Computed values

adsorbate-free Rh(111), surface Rh atom (bonded to 9 Rh, and to O of the adsorbate; 0.1 Å above the adsorbate-free surface's top heavy atom; one of 3 alike) beside reacted N2O (split into N2 (on Rh) and O (on Rh)), 1.01 nm⁻² coverage by r2SCAN ΔSCF on r2SCAN+rVV10 geometries (remark: other products may be lower) -> binding energy Eb of the rhodium 3d5/2 level with respect to the Fermi energy after calibration to one experimental line 307.10 eV, Rh 3d5/2 core-level shift with respect to the substrate line -0.12 eV, Rh 3d5/2 XPS shift due to initial-state effects, measured from the substrate's own peak -0.20 eV, Rh 3d5/2 final-state shift vs. the substrate line 0.08 eV